{"formula": "HfSSe", "case": "two-dimensional structure", "xc": "HSE06@PBE", "calculated Eg (direct) [eV]": 1.634}